Calculated properties

Na5Mn24O48 in P4/m, element: Na by r²SCAN+U => mean voltage of taking out all its Na 3.17 V
B2 K1 Pt6 Tl1 in P6/mmm by r2SCAN => net moment 0.00 μB/atom
Ag2 Cr1 S3 in Cmc2<sub>1</sub> by r²SCAN+rVV10 => volume 20.6 Å³/atom
Cr1 Mn3 O8 in P1 by r²SCAN+U => largest atomic moment 2.64 μB, magnetisation 0.00 T, lead of parallel spins over the best other order -10 meV per magnetic atom